Calculated properties

Task: estimate the HSE06 hybrid DFT result for WRuCoPt in Pmmm (on the lattice of WRuCoNi).
Answer: calculated Eg 0.00 eV

Task: estimate the HSE06 hybrid DFT result for ordered Mg0.5Cd0.5S0.5Te0.5 in Pmm2 ((001)-plane biaxial strain: -4.5%, cell clamped out of plane).
Answer: calculated Eg 1.91 eV

Task: estimate the HSE12s result for La4P3Se in I4/mmm.
Answer: calculated Eg 0.00 eV

Q: What does GW (G₀W₀@PBE) give for In2GaP3 in P3m1 ((0001) biaxial strain, ε = -0.75%)?
A: The calculated Eg is 1.15 eV.

Q: What does HSE06 hybrid DFT give for Pt2Ag3 in Immm?
A: The calculated Eg is 0.00 eV.

Q: What does TASK give for KLa2NbO6 in C2/m ((001) biaxial strain, ε = +1%)?
A: The calculated Eg is 5.08 eV.

Task: estimate the r2SCAN+rVV10 result for SnGe2Br6 in C2/m.
Answer: calculated Eg 2.09 eV

Task: estimate the HISS+SOC result for Cs3AgO2 in Ibam.
Answer: calculated Eg 3.26 eV